DFT results

formula & space group & system & functional & result & experiment \\
\hline
SnO$_{2}$(0001) slab & #154 & 12.8 Å film & DFT-PBE & electron affinity (EA) 5.90 eV & SnO2 (P42/mnm): electron affinity 4.8 eV \\
MoBaS$_{4}$(001) slab & #88 & 8.1 Å film & DFT (r2SCAN) & surface energy per unit area 0.18 J m-2 & - \\